Simulation summary

Task: estimate the PBEsol result for Re_4/RuAl(110) (clean surface) (energetically best mounded or standing shape).
Answer: shortest Re-Re distance within the cluster 2.37 Å, shortest distance to a surface Ru atom 2.40 Å, net Bader charge on the cluster -0.82 e, net Hirshfeld spin moment on the cluster 0.0 μB and adhesion energy against the free cluster frozen in this shape (positive if bound) 13.80 eV

Q: What does PBE0-D3(BJ)//ωB97X-D3(BJ) give for the gas-phase oxidative addition Rh(CH2CHCH2)(CO)2 + CH3CH2I → Rh(CH2CHCH2)(C2H5)I(CO)2 (remark: the same calculation in ωB97M-V missed its lab check on transition metals' reaction enthalpies; the path may end in a higher isomer of the product)?
A: The reaction enthalpy at 298 K is -35.5 kJ/mol.